DFT results

Crystal & Case & Method & Remark & Result \\
\hline
clean Si(001) 2×1 & reaction GeH3SiH3(g) → GeH3* + SiH3* (dissociative adsorption; the two halves go to opposite ends of two neighbouring dimers) at whichever two nearby dimer atoms give the lowest path (bare Si and bare Si), in-plane supercell area 2.36 nm² & transition-state theory on rev-vdW-DF2//r2SCAN+rVV10 & r2SCAN+rVV10 missed its lab check on barriers; other bonds change too & log₁₀ of the first-order rate constant for reaction from the adsorbed state, in s⁻¹, at 800 °C 10.8; log₁₀ of the first-order rate constant for reaction from the adsorbed state, in s⁻¹, at 1000 °C 11.1 \\
the gas-phase abstraction Ir(MeCp)(chd) + O → Ir(cyclo[C(CH2)CHCHCHCH])(chd) + OH & chd: 1,3-cyclohexadiene & ωB97M-V//ωB97X-D3(BJ) & - & Eckart tunnelling factor κ at 100 °C for the highest TS 1.7; Eckart tunnelling factor κ at 200 °C for the highest TS 1.4; Eckart tunnelling factor κ at 300 °C for the highest TS 1.3; Eckart tunnelling factor κ at 400 °C for the highest TS 1.2 \\
amorphous InGaZnO4 (cooled at 270 K/ps) & H atom (neighbours Zn at 1.64 Å (which has 3 O), Zn at 1.79 Å (4 O); nearest O at 2.58 and 2.74 Å) at interstitial H (charge -1; as H on metal; nearest metals Zn at 1.6 Å, Zn at 1.8 Å, In at 2.7 Å, Zn at 3.2 Å and Zn at 3.6 Å) & HSE06 on r2SCAN geometries & such values missed their lab check, which had only other elements; a learned potential made the glass; the structure isn't a minimum in HSE06; usually not the lowest form at this charge & quadrupolar coupling C_Q(²H) 0.064 MHz; η$_Q$ 0.43 \\
α-cristobalite SiO2(101) with 4.9 single silanols per nm² & etch step (*O)3Ti(OH) + HCl(g) → (*O)3TiCl + H2O(g) (HCl replacing OH; Ti in place of the reacting Si atom), 1.63 nm² cell & r2SCAN+rVV10 & - & product Ti-Cl bond length (new bond) 2.22 Å \\
amorphous HfO2 with 6.7 OH per nm² & tetrakis(tert-butoxo)hafnium adsorbed on a full inhibitor layer of aniline (bound by aniline + OH* → C6H6N* + H2O; 4.2 per nm²), less one molecule per cell,, 1.19 nm² cell, gas at 10 Pa & transition-state theory on rev-vdW-DF2//r2SCAN+rVV10 & not checked against measurements; crowded by its periodic images; one patch of a glass that a learned potential made; with estimated vibrations & log10 of the fractional coverage of physisorbed or chemisorbed intact molecules in equilibrium with the gas at 250 °C, not counting reactions -9.2 \\
the gas-phase dissociative ionization e⁻ + ZrCpMe2 → ZrCpMe + CH3⁺ + 2 e⁻ & - & r2SCAN-D4//ωB97X-D3(BJ) & not checked against measurements & thermochemical threshold E$_{th}$(0 K) 12.92 eV \\
amorphous InZnO_x (In/Zn = 1/1) & O atom (neighbours Zn at 1.98 Å (which has 4 O), Zn at 1.99 Å (4 O), In at 2.12 Å (6 O), In at 2.38 Å (6 O)), sample 3, generated by quenching, no defect introduced & r2SCAN & not checked against measurements; a learned potential made the glass & initial-state O 1s core-level binding energy shift relative to the O average in the defect-free film 0.01 eV \\
3-atom Co cluster on Ru(0001), with a full layer of H in fcc hollows & lowest-energy isomer located, incl. any surface reaction & r2SCAN+rVV10 & it reacts with the surface, and a lower structure may well be missing & shortest Co-Co distance in the cluster 2.40 Å; distance to the nearest surface H atom 1.77 Å; net atomic charge summed over the cluster, Bader method 1.36 e; net Hirshfeld spin moment of the cluster 5.7 Bohr magnetons; E$_{adh}$, frozen free-cluster reference (positive = bound) 7.55 eV \\